Q: What does r2SCAN meta-GGA give for tetragonal Fe6InGe (P4/mmm)?
A: The volume is 13.0 Å³ per atom.